Computed values

Within r2SCAN, an O atom (bonded to 3 Ga; 3.38 Å from the defect) at interstitial H (charge -1; as H on metal; nearest metals Ga at 1.6 Å, Zn at 2.0 Å, Zn at 2.4 Å, Ga at 3.1 Å and Zn at 3.1 Å) in a-InGaZnO4 (cooling rate 3 K/ps) (remark: not checked against measurements; a learned potential made the glass; usually not the lowest form at this charge; without the cell's charged background, about 0.2 eV higher per unit of positive charge; with the core hole its sign may differ) is found to have an initial-state ΔBE(O 1s) vs. the O mean in the defect-free film of -0.04 eV and an O 1s binding energy shift in the initial-state approximation, relative to the same atom without the defect of -0.24 eV.